Calculated properties

crystal; case; method; remark; result
fluorinated monoclinic HfO2(-111) at a coverage of 18.3 F nm⁻²; one impact of a neutral 25 eV Cl atom, 0° off-normal, 0 K slab, initial line of flight 1.14 Å from F (1.0 Å above z = 0) and 1.30 Å from Hf (0.5 Å below), depth z positive into the slab from the outermost host atom; r²SCAN molecular dynamics; one trajectory, not a mean; "depth of the projectile (at 0.8 fs) -3.99 Å; depth of the projectile (at 6.2 fs) -3.36 Å; depth of the projectile (at 11.6 fs) -2.73 Å; depth of the projectile (at 17.1 fs) -2.10 Å; depth of the projectile (at 23.3 fs) -1.49 Å; depth of the projectile (at 30.4 fs) -0.90 Å"
rearranged form of bare β-Si3N4(0001); one impact of a neutral 50 eV Ar atom, incident along the normal, on a line that passes 1.78 Å from N 0.8 Å below the top and 0.46 Å from Si 1.9 Å below the top, slab at 0 K, depths below the host's highest atom, negative above it; r²SCAN molecular dynamics; one trajectory, not a mean; "depth of the projectile (at 26.7 fs) 1.03 Å; depth of the projectile (at 40.5 fs) 1.09 Å; depth of the projectile (at 87.9 fs) 0.10 Å; depth of the projectile (at 126 fs) -1.11 Å; depth of the projectile (at 142.7 fs) -1.71 Å; depth of the projectile (at 176.4 fs) -2.92 Å"